## amorphous InGaZnO4, In atom (neighbours O at 2.06, 2.12, 2.13 and 2.19 Å; H at 1.86 Å; nearest metal In at 3.16 Å; 1.86 Å from the defect) at interstitial H (charge -1; as H on metal; nearest metals In at 1.9 Å, In at 2.2 Å, Ga at 2.6 Å, Ga at 2.6 Å and Zn at 2.8 Å)
LAK ΔSCF on r2SCAN geometries results
remark: not checked against measurements; a learned potential made the glass; usually not the lowest form at this charge; without the cell's charged background, about 0.2 eV higher per unit of positive charge
core-level In 3d binding-energy shift (relative to its element's mean in the defect-free film): -0.30 eV

## amorphous form of In₂O₃, In atom (neighbours O at 2.12, 2.13, 2.17, 2.19, 2.20 and 2.36 Å; nearest metal In at 3.22 Å; 3.09 Å from the defect) at interstitial H (charge +1; as a hydroxyl; nearest metals In at 2.5 Å, In at 2.6 Å, In at 2.9 Å, In at 3.1 Å and In at 3.3 Å)
LAK ΔSCF on r2SCAN geometries results
remark: not checked against measurements; a learned potential made the glass; the structure isn't a minimum in HSE06; without the cell's charged background, about 0.2 eV higher per unit of positive charge
core-level In 3d binding-energy shift (relative to its element's mean in the defect-free film): 0.39 eV

## amorphous indium gallium zinc oxide with an atomic ratio of In:Ga:Zn = 2:1:2, In atom (with a share of the trapped electrons; neighbours O at 2.10, 2.23, 2.36 and 2.37 Å; nearest metal Zn at 2.81 Å; 5.36 Å from the defect) at interstitial H (charge -1; as a hydroxyl; nearest metals Ga at 2.5 Å, Ga at 2.6 Å, Zn at 2.7 Å, Zn at 2.7 Å and Zn at 3.0 Å)
r2SCAN ΔSCF results
remark: not checked against measurements; a learned potential made the glass; it may ionize in a larger cell; metals trap two of the electrons, and in HSE06 such forms are almost never as stable as charge +1; includes a lasting rearrangement of the glass; without the cell's charged background, about 0.2 eV higher per unit of positive charge
core-level In 3d binding-energy shift (relative to its element's mean in the defect-free film): -0.57 eV

## a-In-Zn-O (cation ratio In:Zn = 1:1), In atom (neighbours O at 2.07, 2.10, 2.13, 2.18 and 2.29 Å; nearest metal In at 3.13 Å; 2.34 Å from the defect) at an O vacancy (charge +2; the missing O was bonded to 4 In; nearest metals In at 1.8 Å, In at 2.3 Å, In at 2.7 Å, In at 2.7 Å and In at 3.4 Å)
HSE06 ΔSCF on r2SCAN geometries results
remark: not checked against measurements; a learned potential made the glass; the structure isn't a minimum in HSE06; includes a lasting rearrangement of the glass; without the cell's charged background, about 0.2 eV higher per unit of positive charge
core-level In 3d binding-energy shift (relative to its element's mean in the defect-free film): -0.02 eV